Simulation summary

Crystal & Symmetry & Functional & Calculated VBM–CBM gap [eV] \\
\hline
La3Rh2B2N3 & I4/mmm & DFT-r2SCAN & 0.0 \\
Ti4InC2S & P-6m2 & DFT-r2SCAN & 0.0 \\
Au4InAl & C2/m & DFT-HSE06 & 0.0 \\
V4W5Mo & C2/m & DFT-r2SCAN & 0.0 \\
RbTlGeOSeS & C2/m & DFT-HSE06 & 2.8 \\
CaTa4N6 & Cmcm & DFT-r2SCAN & 0.0 \\
Nb4ZnInC2 & P-6m2 & DFT-r2SCAN & 0.0 \\
Sc3AuGa5 & P-62m & DFT-r2SCAN & 0.0 \\
La4N2Br & R-3m & r2SCAN+rVV10 & 0.0 \\
C22H32MnN12O10 & P-1 & DFT-HSE06 & 3.2 \\
RbFeUS3 & Cmcm & DFT-r2SCAN & 0.0 \\
C11H16ClN5O2 & Cc & DFT-HSE06 & 4.8 \\